formula  symmetry  theory  n(589 nm, E nearly ⊥ ac)  principal index of refraction at λ = 589 nm with vibration direction 21° from c  refractive index at 589 nm for light polarized at 11° to a
C8H20BiCuI5N  P-1  r2SCAN shifted to the HSE06 gap+SOC  2.16  2.27  2.43